{"formula": "bilayer of GaSe-type GaInTe2 (Te-In-Ga-Te from the bottom) on GaSe-type GaInTe2 (Te-Ga-In-Te from the bottom) in AbbA BccB stacking", "case": "sites lettered from the bottom, anions in capitals", "xc": "HSE06 on r2SCAN+rVV10 geometries", "remark": "not checked against measurements", "avg. ESP at upper-layer atoms minus avg. ESP at lower-layer atoms [mV]": -26.8}
{"formula": "bilayer Al₂Te₃ in the α-In₂Se₃ structure with oppositely polarized layers (octahedral sides inward, AbBcA BaCcB stacking)", "case": "sites lettered from the bottom, anions in capitals", "xc": "HSE06 on r2SCAN+rVV10 geometries", "remark": "not checked against measurements", "avg. ESP at upper-layer atoms minus avg. ESP at lower-layer atoms [mV]": 32.5}